Within HSE06 on r²SCAN geometries, a Ga atom (bonded to 4 O; 3.21 Å from the defect) at interstitial H (charge +1; as a hydroxyl; nearest metals Ga at 2.4 Å, Ga at 2.5 Å, Ga at 3.2 Å, Ga at 3.2 Å and In at 3.5 Å) in amorphous InGaZnO_x (In/Ga/Zn molar ratio 2/3/1) (remark: such values missed their lab check; a learned potential made the glass; includes a lasting rearrangement of the glass) is found to have a ⁷¹Ga quadrupolar coupling constant C_Q of 24.7 MHz. Within DFT-HSE06, Sn_Ge–H_i in zincblende SiGe (an ordered alloy, charge 0, spin 1/2, about C3v symmetry, nucleus: Si with 4 Ge at 2.40 to 2.41 Å and 1 H at 2.53 Å, 5.93 Å from the atom with the most spin, mean of 3 alike) (remark: this charge is never the stable one; sensitive to the k-mesh; the isotropic part lacks core polarization) is found to have a smallest-magnitude principal value of the ²⁹Si hyperfine tensor of 2.19 MHz, a ²⁹Si hyperfine parameter A_2 (principal values ordered by magnitude) of 2.55 MHz and a largest-magnitude principal value of the ²⁹Si hyperfine tensor of -7.89 MHz. Within rev-vdW-DF2, the band of the bend of OH bonded to two Zn (mixed with the bend of OH bonded to Ga; the higher in wavenumber of 2 such; one mode per cell) at the reacting site before the step O-H* + O-SiH2(NEt2)* → (O)2SiH2* + HNEt2 (earlier: SiH2(NEt2)2 binds at O-H and loses NEt2 as HNEt2) on OH-terminated amorphous InGaZnO4 (6.9 OH nm⁻²) (1.2 nm² surface cell) (remark: not checked against measurements; one small patch, and a learned potential made the glass) is found to have an out-of-plane IR intensity per cell of 1.2 km/mol. Mo at the Σ9 (221)[1-10] symmetric tilt boundary in face-centred cubic Rh (solute in place of Rh, solute density per area 1.15 nm⁻²) was studied in r²SCAN + Landauer transport (remark: this method missed its lab check on pure metals' clean boundaries; may not be converged), where its change in specific resistance relative to the clean grain boundary equals 0.046 fΩ m², its ASR (area-specific resistance) equals 0.450 fΩ m², its average reflection probability R equals 50.4 % and its Landauer conductance per unit cross-sectional area equals 1.120 ×10¹⁵ S/m². Within HISS, a Mo_Ga center in monoclinic Ga2O3 (Ga site with O coordination number 4 and average bond distance 1.84 Å, supercell moment 0 μB for charge +3, 1 μB for charge +2, metastable atomic arrangement for charge +2) (remark: such values missed their lab check) is found to have a vertical transition energy for radiative electron capture, initial charge state +3 of 1.91 eV and a vertical electron photoionization energy of the defect in charge state +2 of 4.63 eV. Within ωB97M-V//ωB97X-D3(BJ), the gas-phase protolysis WOCl4 + CH3CH2OH → WO(CH3CH2O)Cl3 + HCl (remark: this method missed its lab check on activation energies) is found to have a ΔH‡(298 K) relative to separated reactants on the singlet surface of -11.2 kJ mol⁻¹. An O atom (bonded to 1 In and 2 Ga; 2.90 Å from the defect) at an O vacancy (charge +2; the missing O was bonded to 1 In, 1 Ga and 2 Zn; nearest metals Ga at 1.9 Å, Zn at 2.3 Å, Zn at 2.3 Å, In at 2.8 Å and Zn at 3.4 Å) in amorphous In-Ga-Zn oxide (In:Ga:Zn = 1:3:2) was studied in LAK on r²SCAN geometries (remark: such values missed their lab check; a learned potential made the glass), where its C_Q(¹⁷O) equals 4.81 MHz. the gas-phase dissociative ionization e⁻ + GeCl2(NEtMe) → GeCl(NEtMe)⁺ + Cl + 2 e⁻ was studied in CCSD(T)//ωB97X-D3(BJ) (remark: not checked against measurements), where its thermodynamic threshold (T = 0 K) equals 10.33 eV. the reaction Al(CH3CH(CH2)CH3)2(dmap)* → Al(CH3CH(CH2)CH3)2* + dmap* on Al/Cu-terminated η2-CuAl(001) (axes b < c < a) (dmap: 1-dimethylamino-2-propoxide) was studied in optB88-vdW//rev-vdW-DF2 (remark: the same calculation in rev-vdW-DF2 missed its lab check; the barrier may be far too high, as the path may not begin at the reactant's lowest pose), where its activation energy from the adsorbed reactant equals 1.45 eV and its transition-state level on the energy profile, with the gas-phase reactant as zero equals -1.06 eV. a single interstitial Fe atom in a-Si3N4 (defect charge +1, E_F at mid-gap, mean over cells (lowest-energy site in each)) was studied in HSE06 on r²SCAN geometries (remark: not checked against measurements; a learned potential made the glass; the guest binds to a flaw of the glass in some cells), where its solution energy referenced to the isolated Fe atom equals -2.51 eV. Within PBEsol on HSE06 geometries, B_Si–S_O in α-quartz SiO2 (space group P3221, #154) (charge +2, spin 1/2, about C1 symmetry, nucleus: O with 2 Si at 1.60 to 1.65 Å, 2.97 Å from the atom with the most spin) is found to have an a_iso(¹⁷O) of -10.2 MHz, a ¹⁷O dipolar hyperfine coupling T (A∥ = a_iso + 2T) of -2.52 MHz, a C_Q(¹⁷O) of -5.30 MHz and a Voronoi spin population of the atom of 0.017 electrons. Within DFT-HSE06, a Ga_La center in rhombohedral perovskite LaAlO3 (chemical potentials referenced to the elemental phases) (remark: a hybrid suits this metal reservoir poorly; not checked against measurements) is found to have a formation energy ΔE_f with the Fermi level at the center of the bandgap of 6.78 eV, a most stable charge state with the Fermi level at midgap of 0.00 e, a defect formation energy at the valence band maximum (q = +2) of 5.79 eV, a defect formation energy at the valence band maximum (q = 0) of 6.78 eV and a defect formation energy at the valence band maximum (q = -2) of 13.50 eV.